Computed values

CdHgBr2I2 [P-4m2, tetragonal]
functional: GW (G0W0@PBE)
calculated Eg: 2.38 eV